Computed values

| compound | symmetry | case | method | lowest zone-center optical phonon frequency (negative if imaginary) [1/cm] |
|---|---|---|---|---|
| tetragonal BaCuSn3 intermetallic | I4mm, no. 107 | -1% isotropic strain within the (100) plane | hybrid DFT (HSE06) | 61.86 |
| trigonal SrMgPd2Zn2 intermetallic | P-3m1, no. 164 | - | HISS | 53.31 |